Calculated properties

Task: estimate the r²SCAN with HSE06's shift result for S₃₃Se₂₉Si₃₈ glass (remark: a learned potential made the glass; this method failed a lab check: Tauc gap, between like materials).
Answer: calculated Tauc gap 2.74 eV